{"compound": "tetragonal tungsten monoboride", "method": "G0W0 from r2SCAN", "lifetime of electrons at 2 eV by G0W0 [fs]": 8.6, "inelastic mean free path of electrons at 2 eV by G0W0 [nm]": 4.1, "inelastic mean free path of electrons at 5 eV by G0W0 [nm]": 1.4, "lifetime of holes at 2 eV by G0W0 [fs]": 12.9, "inelastic mean free path of holes at 2 eV by G0W0 [nm]": 7.3}
{"compound": "Hf2ReAl", "space_group": "Fm-3m", "method": "r2SCAN", "bulk modulus [GPa]": 170}
{"compound": "CuAu-ordered Ga2SbAs", "space_group": "P-4m2", "method": "r2SCAN+rVV10", "volume [Å³/atom]": 25.4}
{"compound": "CsZn₂SnP₃", "space_group": "P4₂/mmc, No. 131", "method": "HSE06", "theoretical band gap [eV]": 0.09}